Simulation summary

KPt2Se3 [R-3m, rhombohedral]
functional: r2SCAN+rVV10
net magnetic moment: 0.00 μB/atom

F3SrTl [P2_1/m, monoclinic]
functional: r2SCAN
net magnetic moment: 0.00 μB/atom

LiCuSe [P4/nmm]
functional: r2SCANh
net magnetic moment: 0.00 μB/atom

Mg3S2Te [Pnma, orthorhombic]
functional: r2SCAN
net magnetic moment: 0.00 μB/atom